Calculated properties

Within GGA-PBEsol, BaMg₆Al₂ (No. 123) is found to have a bulk modulus of 38 GPa.
Within MACE-MPA-0 (machine-learned potential), Fe₂PtCo₄Ni₂ (No. 12) is found to have a bulk modulus of 197 GPa.
CoPt₃Cu₅ (No. 42) was studied in EAM (force field), where its bulk modulus equals 170 GPa.
AcScTeO₆ (No. 149) was studied in GGA-PBEsol, where its bulk modulus equals 125 GPa.
In₂SbSe (No. 12) was studied in r²SCAN, where its bulk modulus equals 58 GPa.
Within SevenNet-0 (machine-learned potential), W₃CrB₄ (No. 44) is found to have a bulk modulus of 248 GPa.
Sr₂Ni₃ (No. 64) was studied in GGA-PBEsol, where its bulk modulus equals 63 GPa.
Within MACE-MPA-0 (machine-learned potential), ordered Al₀.₂₅Ga₀.₇₅P₀.₅As₀.₅ (No. 139) is found to have a bulk modulus of 86 GPa.
Fe₂PtNi₅ (No. 55) was studied in MACE-MPA-0 (machine-learned potential), where its bulk modulus equals 214 GPa.
Within PET-OMAD-S (machine-learned potential), Pb3Hg3SeTe2S3 (Cm) is found to have a bulk modulus of 25 GPa.
ordered In₀.₅Ga₀.₅Bi (No. 12) was studied in SevenNet-0 (machine-learned potential), where its bulk modulus equals 34 GPa.
Within EAM (force field), Co₅Pt₂ (No. 12) is found to have a bulk modulus of 200 GPa.
Within SevenNet-0 (machine-learned potential), AgCu₉ (No. 65) is found to have a bulk modulus of 135 GPa.
LaIrRhAs2 (P4/nmm) was studied in GGA-PBEsol, where its bulk modulus equals 159 GPa.
Within GGA-PBEsol, In₂Al₃P₃S₃ (No. 25) is found to have a bulk modulus of 47 GPa.
SnPbO3 (R-3) was studied in rVV10 (remark: doubtful: it relaxed to a cell whose proportions differ from the given one's by over 8%), where its bulk modulus equals 58 GPa.
Within GGA-PBEsol, CoNiZnGe (F-43m) is found to have a bulk modulus of 187 GPa.
ordered PtCoSi₀.₅Ge₀.₅ (No. 99) was studied in GGA-PBEsol, where its bulk modulus equals 228 GPa.
Within PET-MAD-S 1.6 (machine-learned potential), Ag₂ZnAsSe₂S₂ (No. 5) is found to have a bulk modulus of 53 GPa.
Ti₂NbCN₂ (No. 139) was studied in GGA-PBEsol, where its bulk modulus equals 304 GPa.
Within PET-OMAD-S (machine-learned potential), NaAgC₂ (No. 123) is found to have a bulk modulus of 41 GPa.
Within MACE-MPA-0 (machine-learned potential), NiCu₂Al (No. 139) is found to have a bulk modulus of 141 GPa.
Within GGA-PBEsol, CdZn₅Se₄S₂ (No. 157) is found to have a bulk modulus of 66 GPa.
Within SevenNet-0 (machine-learned potential), Y₂MnFe₃Ge₄ (No. 21) is found to have a bulk modulus of 66 GPa.
Within GGA-PBEsol, Hf₄MoPd₃ (No. 123) is found to have a bulk modulus of 165 GPa.
Within PET-OMat-S+D3(BJ) (machine-learned potential), ZnHg₂Se₃ (No. 1) is found to have a bulk modulus of 43 GPa.
Within SevenNet-l3i5 (machine-learned potential), K₃LaF₆ (No. 12) is found to have a bulk modulus of 26 GPa.
In2TeS (Pmn21) was studied in PET-MAD-S 1.6+D3(BJ) (machine-learned potential), where its bulk modulus equals 30 GPa.
Within PET-MAD-S 1.6 (machine-learned potential), W2MoN3 (P-6m2) is found to have a bulk modulus of 320 GPa.
Within GGA-PBEsol, ZnSbTe₂Cl (No. 12) is found to have a bulk modulus of 33 GPa.
HfTaCrN3 (C2/m) was studied in GGA-PBEsol, where its bulk modulus equals 283 GPa.
SrCaYAgSe4 (P2/m) was studied in HSE, where its bulk modulus equals 54 GPa.